Within HSEsol, tetragonal ordered Sn₀.₁₂₅Ge₀.₇₅Si₀.₁₂₅ [I-42m] is found to have a computed bandgap energy of 0.53 eV.
rhombohedral Zr₇C₆ [R-3] was studied in DFT-r2SCAN, where its computed bandgap energy equals 0.00 eV.